Computed values

Calculations on a (100)-oriented surface of As4Ga5N (space group Imm2) (3.8 Å thick layer) with r²SCAN yield a γ_surf of 0.48 J/m². Calculations on a (001)-oriented surface of BaPdSi (space group P213) (13.3 Å thick layer) with MS-B86bl (remark: doubtful: it includes the strain energy of another functional's geometry) yield a γ_surf of 0.86 J/m². Calculations on a (100)-oriented surface of CrIr2Rh (space group I-4m2) (7.5 Å thick layer) with r²SCAN yield a γ_surf of 2.76 J/m². With r2SCAN+SOC, we obtain for a (110)-oriented surface of Pt2RuSc3 (space group P4/mmm) (9.3 Å thick layer) a γ_surf of 1.67 J/m². With r²SCAN, we obtain for a (001)-oriented surface of Al2As2GaP (space group Immm) (5.7 Å thick layer) a γ_surf of 0.91 J/m². Calculations on a (101)-oriented surface of Ag2AuS2 (space group I4/mmm) (3.6 Å thick layer) with HSE (remark: doubtful: it includes the strain energy of another functional's geometry) yield a γ_surf of 0.36 J/m². Calculations on a (100)-oriented surface of InLa2Zn2 (space group P4/mbm) (7.2 Å thick layer) with GGA-PBEsol yield a γ_surf of 1.04 J/m². Calculations on a (100)-oriented surface of Ir2MgNb2 (space group P4/mbm) (7.6 Å thick layer) with GGA-PBEsol yield a γ_surf of 2.70 J/m². Calculations on a (110)-oriented surface of CuPtSb (space group F-43m) (8.6 Å thick layer) with r²SCAN yield a γ_surf of 0.91 J/m². With r²SCAN, we obtain for a (010)-oriented surface of S4VZr (space group Pc) (12.0 Å thick layer) a γ_surf of 0.81 J/m². With r²SCAN, we obtain for a (111)-oriented surface of AuCu3-type Tl3Y (10.8 Å thick layer) a γ_surf of 0.57 J/m². With r2SCAN+rVV10, we obtain for a (11-20)-oriented surface of CuNiSn2 (space group P-3m1) (8.0 Å thick layer) a γ_surf of 1.43 J/m².